Computed values

Crystal & Case & Method & Remark & Result \\
\hline
tetragonal P42/nmc ZrO$_2$ with Cd substituting 6.25% of the cation sites and charge-compensating vacancies on 3.12% of the O sites & fully relaxed Zr$_{30}$Cd$_2$O$_{62}$ supercell, one special quasi-random structure & DFT-LDA & the same calculation in r2SCAN+rVV10 missed its lab check & tr(ε^S)/3 (static, relative) 38.8; lowest principal static dielectric constant at constant strain 23.7; intermediate principal static κ at fixed strain 41.7; highest principal component of the static clamped-strain permittivity 51.0 \\
monoclinic P21/c Hf$_{0.5}$Zr$_{0.5}$O$_2$ with 6.25% cation-site Y doping and 1.56% of O sites vacant for charge compensation & epitaxially strained to the (001) plane of the polar phase at 0% biaxial strain, in its own lowest-energy orientation, single Hf$_{15}$Zr$_{15}$Y$_2$O$_{63}$ SQS & DFT (PBEsol) & not checked against measurements & tr(ε^S)/3 (static, relative) 19.0; strain-clamped static relative permittivity normal to the film, longest cell axis out of plane and unique twofold axis in plane 16.2; average high-frequency dielectric constant ε$_∞$ 5.05; lowest principal static dielectric constant at constant strain 16.0; intermediate principal static κ at fixed strain 20.1; highest principal component of the static clamped-strain permittivity 20.8 \\
ZrO$_2$:Ge (6.25 cat%) in the monoclinic P21/c phase & epitaxially strained to the (111) plane of the polar phase at -2% biaxial strain, in its own lowest-energy orientation, single Zr$_{30}$Ge$_2$O$_{64}$ SQS & r2SCAN meta-GGA & not checked against measurements; the monoclinic phase is strongly distorted & tr(ε^S)/3 (static, relative) 22.1; low-frequency clamped dielectric constant normal to the film, long axis at about 55° and twofold axis at about 55° to the normal, normal within its acute angle 20.2; average high-frequency dielectric constant ε$_∞$ 4.81; lowest principal static dielectric constant at constant strain 16.4; intermediate principal static κ at fixed strain 21.9; highest principal component of the static clamped-strain permittivity 27.9 \\
orthorhombic Pca2_1 HfO$_2$ with Gd and Sc on 6.25% and 6.25% of the cation sites and compensating V_O on 3.12% of the O sites & fully relaxed Hf$_{28}$Gd$_2$Sc$_2$O$_{62}$ supercell, one special quasi-random structure & r2SCAN+rVV10 & - & tr(ε^S)/3 (static, relative) 21.1; clamped static relative permittivity along a (long axis) 18.9; low-frequency dielectric constant along [010], clamped cell 21.6; ε$_c$ at fixed strain (static, polar axis) 22.8 \\